Computed values

Formula & Space group & System & Theory & Remark & Surface energy [J/m2] \\
\hline
CsAlH2 & Cmcm & (100) surface, 11.9 Å film & PET-OMat-S+D3(BJ) (machine-learned potential) & - & 0.37 \\
(11$\bar{2}$0) LaNa$_{3}$Cl$_{6}$ surface & R$\bar{3}$, #148 & thickness t = 7.0 Å & r²SCAN & - & 0.18 \\
(010) Mo$_{2}$WNb$_{3}$ surface & Cm, #8 & thickness t = 8.0 Å & PET-OMat-S (machine-learned potential) & - & 2.95 \\
(110) MnWVTi surface & F$\bar{4}$3m, #216 & thickness t = 10.6 Å & MACE-MPA-0 (machine-learned potential) & - & 2.33 \\
(101) Ca$_{4}$Sr$_{3}$ surface & I4/mmm, #139 & thickness t = 9.0 Å & PET-MAD-S 1.6 (machine-learned potential) & - & 0.48 \\
(101) W$_{2}$Ca$_{3}$N$_{6}$ surface & I4/mmm, #139 & thickness t = 3.8 Å & LDA & doubtful: it includes the strain energy of another functional's geometry & 1.27 \\
NiAgBi2 & P-3m1 & (11-20) surface, 12.9 Å film & vdW-DF-cx & doubtful: it includes the strain energy of another functional's geometry & 0.89 \\
(110) BiAg$_{5}$Mg$_{4}$ surface & P4/mmm, #123 & thickness t = 7.1 Å & r2SCAN+D4+SOC & doubtful: it includes the strain energy of another functional's geometry & 0.82 \\
indium(II) telluride (InTe) & I4/mcm, #140 & (101)-oriented surface, thickness t = 5.4 Å & MACE-MPA-0 (machine-learned potential) & - & 0.12 \\
(110) Pd$_{3}$FeTi$_{4}$ surface & P4/mmm, #123 & thickness t = 10.0 Å & PBEsol & - & 2.08 \\
(100) Pt$_{3}$W surface & Pmmn, #59 & thickness t = 6.8 Å & r²SCAN & - & 2.05 \\
(110) Pd$_{2}$Sr$_{3}$Ge$_{4}$ surface & C2/m, #12 & thickness t = 7.8 Å & MACE-MPA-0 (machine-learned potential) & - & 0.76 \\
Ti8Ta & I4/mmm & (110) surface, 12.2 Å film & PET-OMat-S (machine-learned potential) & - & 1.38 \\
(100) Hg$_{3}$SnS$_{4}$ surface & I$\bar{4}$2m, #121 & thickness t = 15.0 Å & PET-OMat-S (machine-learned potential) & - & 0.19 \\
Mg2MnSe3 & Imm2 & (100) surface, 8.4 Å film & LDA & not the ground state; doubtful: it includes the strain energy of another functional's geometry & 0.60 \\
(100) Al$_{2}$Rh$_{2}$Ca surface & P4/mbm, #127 & thickness t = 11.1 Å & vdW-DF3-opt1 & doubtful: it includes the strain energy of another functional's geometry & 1.97 \\
(110) CuAuTiHf surface & P4mm, #99 & thickness t = 6.9 Å & PBEsol & - & 1.86 \\
silver monochloride (AgCl) & P4$_{2}$/mnm, #136 & (100)-oriented surface, thickness t = 7.1 Å & HSE06 & doubtful: it includes the strain energy of another functional's geometry & 0.09 \\
lutetium scandium oxide (LuScO$_{3}$) & Pnma, #62 & (100)-oriented surface, thickness t = 11.3 Å & PBEsol & - & 1.38 \\
(010) β-SrHN surface & - & thickness t = 9.7 Å & PBEsol & - & 0.80 \\
(100) Cu$_{3}$CoTi$_{4}$ surface & I4mm, #107 & thickness t = 6.4 Å & EAM (force field) & - & 1.55 \\
(010) Ga$_{2}$Ge$_{2}$O$_{7}$ surface & P2$_{1}$/c, #14 & thickness t = 9.7 Å & HSE06 & - & 0.97 \\
(110) AlCo$_{2}$Ta surface & Fm$\bar{3}$m, #225 & thickness t = 4.2 Å & HSE06 & doubtful: it includes the strain energy of another functional's geometry & 2.68 \\
(110) TaY$_{4}$N$_{5}$ surface & I4, #79 & thickness t = 15.8 Å & PBEsol & - & 1.90 \\